Simulation summary

formula & method & energy from the start [eV] \\
\hline
Si: the Si(001) surface with 1 C, 1 O and 2 H added, structure ccb472 & r2SCAN & -0.60 \\
Al2O3: α-Al2O3 with 1 Hf and 1 Mg added, and 3 Al removed, in charge state −1, structure f4b146 & PBEsol & 0.18 \\
HfO2: polar orthorhombic HfO2 with 1 N, 1 Ti and 1 H added, and 1 Hf and 2 O removed, in charge state +2, structure 6ea8f5 & PBEsol & -0.77 \\
SiC: 4H-SiC with 1 Al and 2 C added, and 2 Si removed, in charge state −1, structure 0f422b & PBEsol & -4.18 \\
GaN: the GaN(10−10) surface with 1 O and 3 H added, structure c8fd0a & PBEsol & -0.04 \\
SiO2: α-quartz with 1 C and 2 H added, in charge state +2, structure 0f3d4d & PBEsol & -3.96 \\